Computed values

Be1 Ca1 O2 in I4̄2d
functional: HSE06
average volume per atom: 10.2 A^3/atom

elpasolite Cs2NaYBr6 in Fm-3m, -0.8% biaxial strain in the (001) plane
functional: PBE0@PBE
theoretical minimum direct energy gap: 6.423 eV

MgCrF5 in C2/c
functional: HSEsol
theoretical band gap: 4.57 eV

Ge1 Hf2 in I4/mcm
functional: LDA
average volume per atom: 18.3 A^3/atom

B2 Ba1 Be2 F2 O6 Zn1 in P3̄, under an applied pressure of 2 GPa
functional: r2SCAN
average volume per atom: 9.9 A^3/atom

Al1 In6 Sb7 in R3m, ε_[0001] = +1%, uniaxial
functional: PBEsol
average volume per atom: 34.1 A^3/atom

MgPbSnTe3 in P3m1, -1.5% uniaxial strain along [0001]
functional: r2SCANh
theoretical band gap: 0.61 eV

Ca1 Pd1 Sr3 in I4mm, fixed BaSr₃Pd cell
functional: r2SCAN
electronic DOS in a window of about ±0.2 eV centered on the Fermi energy: 0.736 states/eV per atom
Hill shear modulus: 9.69 GPa
E_Hill: 23.04 GPa
stiffness matrix element C11: 30.16 GPa
stiffness matrix element C12: 8.77 GPa
stiffness matrix element C13: 5.22 GPa

C₃H₅N₃O₈ in Cmc2₁, ε_biax = -0.5% in the (001) plane
functional: r2SCAN+D3(BJ)
maximum distance from C to its first-shell neighbors: 1.087 Å
perpendicular strain ε⊥ along the (001) normal: 0.305 %

Nb3 Ta3 W2 in Imm2, under an applied pressure of 8 GPa
functional: r2SCAN
cell length a: 3.216 Å
unit-cell edge length b: 4.595 Å
c-axis length: 18.21 Å
density ρ: 14.67 g/cm³
average nearest-neighbor distance ⟨dNN⟩: 2.765 Å
minimum distance from Ta to its nearest neighbors: 2.787 Å

Mn1 Se3 V1 in P2₁/m, ε_biax = +0.75% in the (001) plane
functional: PBEsol+DMFT
largest paramagnetic-state d-shell local moment at long times: 3.792 μ_B
maximum instantaneous local moment of a d shell: 3.929 μ_B

LaCoGe in P4/nmm, -2.25% biaxial strain in the (001) plane, other dimensions held
functional: PBEsol
remark: doubtful
strain-induced change in total energy: 12.92 meV per atom

alpha-O in C2/m, started as C2/c
functional: DD-RSH-CAM
largest local magnetic moment (spin contribution): 0.720 μ_B

Ge2 Mg1 O5 in Cmcm
functional: MACE-MPA-0 (machine-learned potential)
lowest zone-center optical phonon frequency (negative if imaginary): 115.7 cm⁻¹

Al1 As1 In5 P7 in R3m, ε_biax = -2% in the (0001) plane
functional: r2SCAN
perpendicular strain ε⊥ along the (0001) normal: 1.167 %

As2 La4 Te1 W1 in P2/m
functional: PBEsol
bulk modulus K: 66 GPa